Computed values

1. Si (C2/m): DFT-r2SCAN mean atoms-in-molecules (AIM) charge on Si 0.00 e
2. La2Ni3RhGa4 (P-4m2): DFT-r2SCAN maximum ρλ over the transport axes 32.2 ×10⁻¹⁶ Ω m²
3. Ba3Cu2Sb4 (C2/m): r2SCAN+rVV10 R(450 nm) 41 %, R(550 nm) 40 %, R(633 nm) 47 %, R(650 nm) 48 %
4. Cs3HoSc2Te6 (C2/m): r2SCAN+rVV10 hole effective mass along a 0.34 m0, b-axis hole effective mass 0.34 m0, mh* (⊥ ab plane) 3.0 m0
5. Pd13In5 (C2/m): DFT-r2SCAN plasma energy ħω_p 4.04 eV, root mean square (RMS) electron velocity on the Fermi surface 6.39 ×10⁵ m/s, product of electrical resistivity ρ and carrier mean free path λ 20.4 ×10⁻¹⁶ Ω m², minimum plasma frequency 3.50 eV, ωp,max 4.40 eV, resistivity × MFP along the best axis 17.2 ×10⁻¹⁶ Ω m²
6. AlPSe2S2 (P1): r2SCAN+SOC valence-band spin splitting 10 meV, spin-splitting parameter α of the valence band 0.13 eV Å, conduction-electron spin splitting 0.00 meV
7. CuMgMn4O8 (P1): r2SCAN+U on-site magnetic moment m_Cu -0.65 μB
8. Ca2Rh5B2Sb (P4/mbm): DFT-r2SCAN B0 158 GPa
9. C16H12FeN8 (C2/c): DFT-HSE06 theoretical direct gap Eg^dir 2.73 eV, theoretical band-gap energy (incl. SOC) 2.73 eV
10. CaAuIn6 (P4/mmm): DFT-r2SCAN mean atoms-in-molecules (AIM) charge on Ca 1.43 e, mean atoms-in-molecules (AIM) charge on Au -1.10 e, mean atoms-in-molecules (AIM) charge on In -0.05 e
11. YScAsSe (R3m): DFT-r2SCAN DOS-weighted average of E − EF over occupied As 4p states -3.19 eV, number of 4p electrons per selenium atom in filled states 4.7, DOS-weighted average of E − EF over occupied Se 4p states -4.24 eV
12. ZnMnN (R3m): DFT-r2SCAN real part of the dielectric function at 633 nm 5.2, Im(ε) at 633 nm 16